Simulation summary

Compound; Space group; Case; Functional; Remark; Formation enthalpy [eV per atom]
monoclinic Sr2Mg2GaSn; P21/m; -; r2SCAN; -; -0.52
ZnHg7Se4Te4; P3m1; -; PBEsol; -; -0.18
tetragonal RuRh8; I4/mmm; -; PBEsol; -; 0.00
tetragonal Zr4NiGa; P4/mcc; -; r2SCAN; -; -0.40
Mo6C2AsP; Amm2; -; HSE06; -; -0.17
cubic BaSrLaFeO6; F-43m; -; r2SCAN; not the ground state; -2.65
triclinic Se5S3; P1; -; rev-vdW-DF2; -; 0.07
hexagonal Ni2Cu7; P-62m; -; optB86b-vdW; doubtful: it includes the strain energy of another functional's geometry; 0.06
monoclinic Li2SnS3; Cc; -; r2SCAN; -; -1.07
tetragonal Zr5NbAu2; P-4m2; -; OFR2; -; -0.34
Cu2Sn3Pb; Pn-3m; -; r²SCAN+SOC; -; 0.14
orthorhombic AgNi2GaF8; Cmmm; -; PBEsol; -; -1.77
orthorhombic La3Pd2Au3; Cmcm; -; r²SCAN-L; doubtful: it includes the strain energy of another functional's geometry; -0.86
monoclinic Ag2HgGeSeTe3; Cm; -; vdW-DF2; doubtful: it includes the strain energy of another functional's geometry; -0.02
HfPt4S4Se6; Cm; sheet, 1 layer; MACE-MPA-0+D3(BJ) (machine-learned potential); -; -0.45
monoclinic W3GaAl3Ge2; C2; -; HSE06; doubtful: it includes the strain energy of another functional's geometry; -0.09
tetragonal V3Ga2; P4/mbm; -; BEEF-vdW; doubtful: it includes the strain energy of another functional's geometry; -0.09
trigonal Hf7ZrC3N5; P3m1; -; PET-MAD-S 1.6 (machine-learned potential); -; -1.55
hexagonal Hf4C2AsS; P-6m2; -; r2SCAN; -; -1.33
BaHgAsF; P4/nmm; -; PBEsol+D3(BJ); -; -1.97
hexagonal ZrPd2Sb; P63/mmc; -; PET-MAD-S 1.6 (machine-learned potential); -; -0.72
monoclinic PtPdV6Ge4; Pm; -; PET-OMat-S (machine-learned potential); -; -0.28
rhombohedral LaBiO3; R-3; -; HSE06; -; -2.36
tetragonal LaAu4; I4/mmm; -; MS-B86bl; -; -0.61